Simulation summary

We ran r2SCAN+rVV10 on one bismuth atom on free-standing monolayer 1H-WS2 with oxygen in place of one sulfur of the upper face (adatom site after deposition from below) and found that its Bi Bader charge is 0.10 e, its Hirshfeld magnetic moment of Bi is 2.70 μ_B, its total magnetisation is 3 μ_B and its r_min(Bi–S) is 3.61 Å.